Calculated properties

According to PBEsol ΔSCF on r2SCAN+rVV10 geometries, a Hf atom (in H2HfO2; bonded to 2 O, and to 2 O of the surface) of the adsorbed product of the step O-H* + O-Hf(OH)3* → (O)2Hf(OH)2* + H2O (earlier: HfCl4 binds at O-H and loses Cl as HCl, then H2O replaces the grafted group's Cl with OH, releasing HCl (three times)) on hydroxylated m-HfO2(-111) with terminal and bridging OH coverages of 2.3 and 2.3 nm⁻² (at a coverage of 0.76/nm²) (remark: its lab check passed, but had no case like this; the product may have lower forms; less sure for a transition metal in a compound) has a Hf 4f7/2 binding energy shift relative to the substrate peak of 0.31 eV.